r²SCAN predicts that the (001) surface of La3Au2Si4 [C2/m] (8.3 Å film) has a surface energy of 1.14 J/m2.
PET-OMat-S (machine-learned potential) gives Zn2MgS2Te (100) [Imm2, no. 44] (t_film = 10.0 Å) a surface energy of 0.26 J/m2.